Simulation summary

| Formula | Symmetry | Theory | Result |
|---|---|---|---|
| monoclinic AuRhBa<sub>6</sub> | C2/m | r²SCAN+rVV10 | unscreened plasma energy of free electrons 2.04 eV; least unscreened plasma energy over polarisations 1.59 eV; lowest plasmon 4.75 eV; width of clear window above plasmon 0.00 eV; plasmonic quality −ε1/ε2 at 633 nm 0.39; sunlight absorbed by an opaque piece 47 % |
| orthorhombic Mo<sub>7</sub>Ta | Pmmm | r2SCAN meta-GGA | unscreened plasma energy of free electrons 7.60 eV; least unscreened plasma energy over polarisations 7.45 eV; lowest plasmon 11.08 eV; sunlight absorbed by an opaque piece 34 %; daylight through a 10 nm film 14 %; width of hyperbolic range 0.00 eV |
| orthorhombic Al<sub>3</sub>Ag | Pmmn | r2SCAN meta-GGA | unscreened plasma energy of free electrons 8.18 eV; least unscreened plasma energy over polarisations 6.50 eV; lowest plasmon 15.57 eV; plasmonic quality −ε1/ε2 at 633 nm 1.0; sunlight absorbed by an opaque piece 17 %; daylight through a 10 nm film 9 % |
| orthorhombic GaRh<sub>2</sub>YCa | Imm2 | r2SCAN meta-GGA | unscreened plasma energy of free electrons 4.12 eV; least unscreened plasma energy over polarisations 3.44 eV; lowest plasmon 11.95 eV; sunlight absorbed by an opaque piece 45 %; daylight through a 10 nm film 33 %; width of hyperbolic range 0.00 eV |
| rhombohedral IrSc<sub>3</sub>O | R-3c | r2SCAN meta-GGA | unscreened plasma energy of free electrons 2.96 eV; least unscreened plasma energy over polarisations 2.53 eV; sunlight absorbed by an opaque piece 54 %; daylight through a 10 nm film 39 %; mean interband ε2 from 800 to 2500 nm 22 |
| hexagonal SnPdPr | P-62m | r2SCAN meta-GGA | unscreened plasma energy of free electrons 2.42 eV; least unscreened plasma energy over polarisations 2.05 eV; lowest plasmon 13.21 eV; sunlight absorbed by an opaque piece 47 %; daylight through a 10 nm film 25 %; width of hyperbolic range 0.00 eV |
| Ca2Au4Al3Ge | P-4m2 | r2SCAN meta-GGA | unscreened plasma energy of free electrons 5.14 eV; least unscreened plasma energy over polarisations 2.42 eV; lowest plasmon 11.61 eV; plasmonic quality −ε1/ε2 at 633 nm 1.2; sunlight absorbed by an opaque piece 28 %; daylight through a 10 nm film 31 % |
| La2Pd6Cu | C2/m | r2SCAN meta-GGA | unscreened plasma energy of free electrons 3.10 eV; least unscreened plasma energy over polarisations 2.63 eV; lowest plasmon 9.09 eV; sunlight absorbed by an opaque piece 47 %; daylight through a 10 nm film 25 %; width of hyperbolic range 0.00 eV |